Computed values

reaction RhCp(CO)2* → Rh(CO)2* + (Cp)* on Rh(111) | rev-vdW-DF2 (remark: it probably has a faster way to split; DFT didn't follow the whole path) | Rh-C distance in the transition state (breaking bond) 2.20 Å | magnitude of the transition state's imaginary frequency (rigid slab) 64 cm-1 | net Bader charge on the adsorbate in the transition state -0.17 e | zero-point correction to the forward barrier -0.07 eV
RhNiAs (#129), r2SCAN-optimized geometry | PBEsol + Boltzmann transport with a constant mean free path (remark: not checked against measurements) | transverse orbital magnetoresistance Δρ/ρ (averaged over three axes, with field times mean free path at 100 T nm) 1.2 % | transverse orbital magnetoresistance Δρ/ρ (averaged over three axes, with field times mean free path at 1000 T nm) 42 % | longitudinal orbital magnetoresistance Δρ/ρ (averaged over three axes, with field times mean free path at 100 T nm) 1.1 % | longitudinal orbital magnetoresistance Δρ/ρ (averaged over three axes, with field times mean free path at 1000 T nm) 29 %
ZnTe (#216), antiphase domain boundary on (110), after in-plane rigid-body translation from the ideal structure, 3% compressive strain normal to the plane, including work against the constant stress | LDA on r2SCAN geometries (remark: not checked against measurements) | fault energy 1149 mJ/m²
bare Cu(111) surface, reaction Mo(cht)(CO)3 → C10H7MoO3* + H* (by C-H scission; Mo(cht)(CO)3 = tricarbonyl(cycloheptatriene)molybdenum), 0.88 nm² periodic slab, gas held at 10 Pa | transition-state theory on optB88-vdW//r2SCAN+rVV10 (remark: r2SCAN+rVV10 missed its lab check on sticking probabilities; crowded by its periodic images; the adsorbed molecule has a nearly broken bond) | Arrhenius activation energy of the reaction from the adsorbed state (250 °C) 0.69 eV | log10 of the rate constant of the reaction from the adsorbed state in s⁻¹ (250 °C) 6.7
Ir(111) with a quarter monolayer of O adsorbed at fcc hollows in a (2×2) pattern, Ru atom (in C14H17Ru; bonded to 10 C) of the adsorbed product of the step Ru(EtCp)2 → C14H17Ru* + H* (Ru(EtCp)2 dissociates at a C-H bond of an ethyl's CH3), 0.98 nm⁻² coverage | r2SCAN ΔSCF on r2SCAN+rVV10 geometries (remark: not checked against measurements; the product may have lower forms; less sure for a transition metal in a compound) | core-level Ru 3d5/2 binding-energy shift (relative to Ru bonded to 10 C in gaseous Ru(EtCp)2, after adding the adsorbate-free surface's work function) 0.03 eV | initial-state part of the Ru 3d5/2 shift (relative to Ru bonded to 10 C in gaseous Ru(EtCp)2, after adding the adsorbate-free surface's work function) 1.42 eV | final-state (screening) part of the Ru 3d5/2 shift (relative to Ru bonded to 10 C in gaseous Ru(EtCp)2, after adding the adsorbate-free surface's work function) -1.39 eV
zinc-blende InP (F-43m), interstitial B, charge +1, no free-carrier scattering, 1e20 defects/cm³ | HSE06 (partly with r2SCAN force constants) + T-matrix and Boltzmann transport (remark: the same calculation in r2SCAN missed its lab check on dopants that give free carriers; the defect's scattering is probably a little low) | lattice thermal conductivity at 200 K 30.9 W/(m K) | lattice thermal conductivity at 400 K 17.6 W/(m K) | lattice thermal conductivity at 600 K 12.5 W/(m K)
gaseous ZrCl4(PMe3)⁺, doublet, cation of: tetrachloro(trimethylphosphine)zirconium | ωB97X-D3(BJ) | highest Hirshfeld spin population on one Cl atom 0.05 | Hirshfeld spin population on the trimethylphosphine ligand 0.82
beta-Si3N4 (P63/m), interstitial Ti, net spin 1 μB at charge -1 and 0 μB at charge -2 | DD-r2SCAN (remark: one charge is never the lowest (negative U); a lower electronic state was found; such barriers missed their lab check, and real ones can be far lower) | classical capture barrier from the configuration-coordinate curves (electron capture at charge -1) 0.06 eV | Marcus capture barrier (electron capture at charge -1) 0.03 eV
gas-phase reaction SbH2(NEt2) → SbH2 + NEt2 | a collision-limit estimate on ωB97M(2)//PBE0-D3(BJ) (remark: not checked against measurements) | log10 of an upper bound on the high-pressure rate constant in s⁻¹ (200 °C) -4.0 | log10 of an upper bound on the high-pressure rate constant in s⁻¹ (300 °C) -0.1 | log10 of an upper bound on the high-pressure rate constant in s⁻¹ (400 °C) 2.6
Si, Ga(Si)-V(Si) complex, charge q = -1, electron spin 1, symmetry ≈ C_3v | DD-PBE0 on HSE06 geometries (remark: such values missed their lab check; not corrected for spin contamination) | zero-field splitting D (spin-spin part only) 693 MHz | size of the zero-field splitting E (spin-spin part only) 0.00 MHz
decomposition of surface-bound C2H4 to surface-bound CH2CH and hydrogen adatom on Mo(321) | rev-vdW-DF2 (remark: this method missed its lab check) | activation barrier from the adsorbed reactant 0.57 eV | energy of the transition state relative to the gas-phase reactant -1.24 eV
ferroelectric NbLiO3, F(O) | r²SCAN | Bader charge of the F atom (defect charge +1) -0.81 e
ordered Hf0.5Zr0.5O2 (#7), Rh(Hf), polar orthorhombic phase, Hf and Zr in alternate (001) planes, charge -1, atom: O with 1 Rh at 1.99 Å and 2 Zr at 2.02 to 2.16 Å, 2.0 Å from the defect | r²SCAN | Bader charge of O (ground state) -1.17 e | change in the Bader charge of O (from the perfect crystal) 0.15 e
GaInZnO4 (#160), Sb(Zn), ordered model, q = +3, n_def = 1×10²⁰ cm⁻³, without phonon-carrier scattering | PBEsol (partly with r2SCAN force constants) + T-matrix and Boltzmann transport (remark: the same calculation in r2SCAN missed its lab check on dopants that give free carriers; the real, disordered material conducts heat much less well) | mean phonon-defect scattering rate from the mass change alone (0.5 THz) 0.0043 ns⁻¹ | mean phonon-defect scattering rate from the mass change alone (1 THz) 0.082 ns⁻¹ | mean phonon-defect scattering rate from the mass change alone (1.5 THz) 0.57 ns⁻¹ | mean phonon-defect scattering rate from the mass change alone (2 THz) 4.3 ns⁻¹ | mean phonon-defect scattering rate from the mass change alone (3 THz) 39 ns⁻¹ | mean phonon-defect scattering rate from the mass change alone (4 THz) 30 ns⁻¹
Zn(C2H7NO)(OH)(H2O)⁺ (aq), distorted tetrahedral, singlet, ligand bound by 1 alcohol OH and 1 amine N, protonated at coordinated alcohol O; ligand, in any protonation state: ethanolamine | B3LYP-D4/C-PCM with no outer waters | O-H bond length of the most positive H 0.972 Å | zero-point energy 362.0 kJ/mol | coordination number of Zn 4
C-for-O substitution with extra H near the interface of a-SiO2 capping a-InGaZnO4 (model 2), within non-crystalline SiO2, 1.7 Å from interface no. 1 | HSE06 (remark: one site in one model; the passivant doesn't stay bonded at the defect; includes a wider rearrangement of the stack; this method missed its lab check) | transition level above valence band of amorphous InGaZnO4 (+3/+1) 1.30 eV
reaction CH3C(O)OOH + SiH2F(SiH3) → CH3COOH + SiH2F(OSiH3) in aqueous solution, 1 M in pure H2O, no dissociation, no explicit solvent waters | LC-ωPBE-D3(BJ)/SMD//B3LYP-D4 (remark: checked against only a few measurements) | Gibbs energy of reaction at 25 °C -528.2 kJ/mol
2H-WSe2 (#194), Nb(W), optimal growth conditions for doping, Nb at -1.6 eV and W at -0.42 eV on a chemical-potential scale where the pure elements are 0 | r2SCAN+rVV10 with HSE06 band edges + a hydrogenic model with r2SCAN's band mass (remark: not checked against measurements) | formation energy with Fermi level at valence band top (charge 0) 0.26 eV
an N dangling bond (backed by two Si) near the interface of Si3N4 on the polar faces of Al0.25Ga0.75N, 2.4 Å into the amorphous Si3N4 from interface 2, the N face, (000-1), of Al0.25Ga0.75N against Si3N4, total charge 0, reaction: N• + H2 → N-H + H | r²SCAN (remark: one path at one site in one model; an end point may not be fully relaxed; not checked against measurements) | forward barrier 0.92 eV
the reaction Ti(NH3)CpCl3* → Ti(NH3)CpCl2* + Cl* on N/Ti-terminated TiN(100) | harmonic transition-state theory on rev-vdW-DF2 (remark: this method missed its lab check on barriers) | log10 of the forward rate constant in s⁻¹ (200 °C) 7.4 | log10 of the forward rate constant in s⁻¹ (300 °C) 8.4 | log10 of the forward rate constant in s⁻¹ (400 °C) 9.1 | log10 of the backward rate constant in s⁻¹ (300 °C, per site at unit coverages) 8.4
gaseous RuOI⁻, quintet, anion of: iodooxoruthenium | ωB97M-V//ωB97X-D3(BJ) (remark: the singlet is spin-contaminated, so the true gap may differ much) | electronic energy of the singlet relative to the quintet 0.44 eV
Ga + Sb system (two neutral atoms in free space), antimony projectile, gallium target at rest, energies in the laboratory system, classical scattering by the repulsive branch of the lowest state identified | scalar-relativistic r2SCAN (remark: not checked against measurements) | nuclear stopping cross section (at 275 eV) 567 eV Å² | nuclear stopping cross section (at 824 eV) 1100 eV Å² | nuclear stopping cross section (at 2746 eV) 2060 eV Å² | nuclear stopping cross section (at 8239 eV) 3240 eV Å²
bare Ru(0001) surface, reaction C6H6 → C6H5* + H* (by C-H scission), cell footprint 1.01 nm² | RPBE//r2SCAN+rVV10 (remark: r2SCAN+rVV10 missed its lab check on barriers) | activation barrier (from the adsorbed state) 0.90 eV | transition-state energy (relative to the separated reactants) 0.32 eV
SiH3Cl–TiSi2(131) adsorption system (Strukturbericht C54 substrate, Si/Ti termination, Miller indices in the a < b < c setting) | r2SCAN+rVV10//rev-vdW-DF2 (remark: the same calculation in rev-vdW-DF2 missed its lab check on binding energies; some starts fell apart, so it may be short-lived) | harmonic free energy of adsorption at 10 Pa (200 °C) -0.41 eV | harmonic free energy of adsorption at 10 Pa (300 °C) -0.17 eV | harmonic free energy of adsorption at 10 Pa (400 °C) 0.08 eV